First-principles data

formula & space group & case & functional & remark & result \\
\hline
wurtzite AlN with Mg on 6.25% of the cation sites and Mo on 2.08% of the cation sites & - & stress-free, one quasi-random Al44Mg3MoN48 cell & r²SCAN+rVV10 & - & effective coordination number of Al 3.9; average length of bonds to Al 1.889 Å; effective coordination number of Mg 3.9; average length of bonds to Mg 2.030 Å; effective coordination number of Mo 4.0; average length of bonds to Mo 1.868 Å \\
amorphous InGaZnO_x (In/Ga/Zn molar ratio 3/1/2) & - & Ga atom (neighbours O at 1.83, 1.86, 1.90 and 1.91 Å; nearest metal In at 3.23 Å), quenched sample no. 5, free of defects & LAK ΔSCF on r²SCAN geometries & not checked against measurements; a learned potential made the glass & Ga 2p core-level binding energy shift relative to the Ga average in the defect-free film -0.06 eV \\
ferroelectric orthorhombic ZrO$_2$ & - & Pd interstitial (Pd$_{\mathrm{i}}$) & DD-RSH-CAM & - & d$_{NN}$(Pd–O) at q = +4 1.93 Å; d$_{NN}$(Pd–O) at q = +3 1.93 Å; d$_{NN}$(Pd–O) at q = +2 1.94 Å; d$_{NN}$(Pd–O) at q = +1 2.05 Å; d$_{NN}$(Pd–O) at q = 0 2.15 Å \\
quartz (SiO$_2$) & P3$_2$21 & H interstitial (H$_{\mathrm{i}}$), total magnetic moment 1 μB for q = 0 and 0 μB for q = -1 & HISS & one charge is never the lowest (negative U); one vibration describes it poorly; such values missed their lab check & mean number of phonons emitted (Huang–Rhys factor) on relaxing in charge state 0 from the charge -1 geometry 79; effective phonon energy at charge 0, 0/-1 configuration coordinate 33 meV; mean number of phonons emitted (Huang–Rhys factor) on relaxing in charge state -1 from the charge 0 geometry 43; effective phonon energy at charge -1, 0/-1 configuration coordinate 61 meV; PL band width W(0 K) for hole capture by the -1 state 0.76 eV \\
gas-phase ligand exchange Ru(Me-amd)2(CO)2 + Si2H6 → RuH(Me-amd)(CO)2 + CH3NC(CH3)N(CH3)SiH2SiH3 & - & Me-amd: N,N'-dimethylacetamidinate & ωB97X-D3(BJ) & - & molar entropy of the transition structure for elementary step 1 of 2 on the singlet PES relative to the separated reactants (298 K, 1 bar) -194.3 J/(mol K); vibrational zero-point term in H(TS) − H(separated reactants) for elementary step 1 of 2 along the singlet route 8.6 kJ mol⁻¹ \\
a-InGaZnO$_4$ cooled at a rate of 3 × 10¹² K/s & - & O atom (bonded to 2 Ga and 1 Zn; 3.49 Å from the defect) at interstitial H (charge +1; as a hydroxyl; nearest metals In at 2.3 Å, Zn at 2.4 Å, Zn at 2.4 Å, Ga at 2.7 Å and In at 2.8 Å) & LAK on r²SCAN geometries & such values missed their lab check; a learned potential made the glass; includes a lasting rearrangement of the glass & nuclear quadrupole coupling constant C_Q of ¹⁷O 4.32 MHz \\
bare (010) surface of NiSi (space group Pnma, b < a and b < c) & - & Cl atom (bonded to Si of the surface; one of 2 alike) of reacted TaCl5 (split into Cl3Ta (on Ni and Si) and 2 × Cl (on Si)), adsorbed at a surface density of 0.89 × 10¹⁴ per cm² & RPBE ΔSCF on r²SCAN+rVV10 geometries & not checked against measurements; the thin slab distorts; the surface is metastable, as it has a lower form; other products may be lower & Cl 2p3/2 core-electron binding energy (CEBE) shift, with the work function of the surface without adsorbate added, vs. the mean CEBE of the inequivalent Cl atoms attached to Ta in an isolated TaCl$_5$ molecule -2.71 eV \\
the reaction Rh(CH2CHCHCH2)(Cp)* + H* → Rh(CH2CHCHCH2)* + CpH* on Rh(111) & - & - & r²SCAN+rVV10//rev-vdW-DF2 & this method puts whole depositions too far uphill; the slab's lower magnetic state isn't used & energy of reaction with all species adsorbed separately 0.03 eV \\
H–O bond cleavage in adsorbed OH on Mo(110), leaving H* and O* & - & - & harmonic transition-state theory on rev-vdW-DF2 & this method missed its lab check on barriers & decadic logarithm of the forward rate coefficient in s⁻¹ at 200 °C 8.0; decadic logarithm of the forward rate coefficient in s⁻¹ at 300 °C 8.9; decadic logarithm of the forward rate coefficient in s⁻¹ at 400 °C 9.6; log10 k$_b$ (s⁻¹ per site, unit coverages) at 300 °C -1.6 \\
CoAl & Pm-3m & APB on (110), nominal translation 1/2[1-11], laterally offset from the ideal structure, under equibiaxial in-plane compressive strain of 2% & LDA on r²SCAN geometries & the same calculation in r2SCAN missed its lab check & planar fault energy 1128 mJ/m² \\
the reaction Al(CH3)2Cl* → Al(CH3)Cl* + CH3* on Al-terminated γ-TiAl(110) & - & - & RPBE//rev-vdW-DF2 & - & transition-state energy relative to the adsorbed reactant 0.08 eV; saddle-point energy with respect to the gaseous reactant -0.42 eV \\
amorphous Si$_3$N$_4$ with surface densities of 4.3 NH$_2$ and 4.3 NH per nm² & - & Co(CO)3(NO) adsorbed, slab cell with a surface area of 1.16 nm² & r²SCAN+rVV10 & not checked against measurements; one patch of a glass that a learned potential made; the reference surface relaxed to a lower form; the slab has a lower form & non-dissociative adsorption energy (negative if bound) -0.54 eV \\